{"compound": "CuAgPd", "space_group": "P3m1, #156", "method": "r2SCAN", "DOS within ~0.2 eV of EF [states/eV per atom]": 0.374, "mean Fermi velocity ⟨vF⟩ [10⁵ m/s]": 7.869, "direction-averaged ωp [eV]": 6.714, "intraband plasma energy for polarisation parallel to the basal plane [eV]": 6.898, "unscreened plasma frequency along c [eV]": 6.330, "direction-averaged ρλ [10⁻¹⁶ Ω m²]": 9.562}
{"compound": "Pt3NiCa2", "space_group": "R-3m, #166", "method": "AM05", "DOS within ~0.2 eV of EF [states/eV per atom]": 0.774}